Calculated properties

crystal & space group & case & method & result \\
\hline
Li$_{16}$TaNbP$_{8}$O & R3 & Cu$_\text{i}^{×}$, relative to the pure elements, supercell of 27 atoms & PET-OMat-S+D3(BJ) (machine-learned potential) & formation energy E$_{f}$ 0.09 eV \\
MgSiN2 & R3m & (11-20) surface, 4.6 Å film & HSE06@PBE & CBM depth below vacuum 3.45 eV \\